Task: estimate the HSE06//r²SCAN+rVV10 result for the reaction OH(surface) + 1/2 Cl2(g) → Cl(surface) + 1/2 O2(g) + 1/2 H2(g) on hydroxylated bixbyite In2O3(111) (3.4 bridging OH nm⁻²) after exchange of 2.3 OH nm⁻² for Cl (periodic surface cell, 1.78 nm² in area) (remark: not checked against measurements).
Answer: mean differential reaction energy over the range from zero to this coverage 0.74 eV

Task: estimate the HSE result for Ni4ScAs2 [No. 136] (r²SCAN geometry).
Answer: a-axis ρ₀λ figure of merit in the constant-mean-free-path approximation 20.0 ×10⁻¹⁶ Ω m², ρ₀λ product along c (constant mean free path approximation) 10.3 ×10⁻¹⁶ Ω m² and ratio λ/⟨σ⟩ of mean free path to direction-averaged conductivity (constant λ) 15.2 ×10⁻¹⁶ Ω m²